r2SCAN+rVV10 predicts that W2Ti2Te5Se3 [Pm] has a mean atomic volume of 24.8 Å³ per atom.
DFT (PBEsol) predicts that TaW2S4 [C2/m, #12] (using the VW2S4 cell parameters) has a theoretical band gap of 0.00 eV.
r2SCAN meta-GGA predicts that Pt4SO3 [I-42m, #121] has an E_f of -0.44 eV atom⁻¹.
DFT (PBEsol) predicts that Sc2AlHg [Fm-3m, #225] (using the Sc2AlIn cell parameters) (remark: without LO-TO splitting) has a highest Γ-point phonon frequency of 256 cm⁻¹.
r2SCAN meta-GGA gives ordered Mg0.5Hg0.5S [R-3m, #166] an a-axis lattice constant of 3.936 angstrom, a lattice parameter c of 21.54 angstrom, a crystallographic density Dx of 4.982 g/cm³, an average nearest-neighbor distance ⟨dNN⟩ of 2.392 angstrom and a shortest interatomic distance involving Hg of 2.322 angstrom.
r2SCAN meta-GGA predicts that GaAsO4 (gallium orthoarsenate) [I-4, #82] has a theoretical direct band gap of 4.763 eV.
r2SCAN meta-GGA predicts that Sc2ZrIn [P4/mmm, #123] has an E_f of -0.31 eV atom⁻¹.
DFT (PBEsol) gives CdTi [P-6m2] an electronic DOS in a window of about ±0.2 eV centered on the Fermi energy of 0.763 states/eV per atom, a direction-averaged Drude plasma frequency of 3.273 eV, a bare in-plane plasma frequency ωp,ab of 3.960 eV, an intraband plasma frequency ωp (E ∥ c) of 0.887 eV, a (ρλ)_avg over directions of 18.60 10⁻¹⁶ Ω m² and a basal-plane ρλ of 12.89 10⁻¹⁶ Ω m².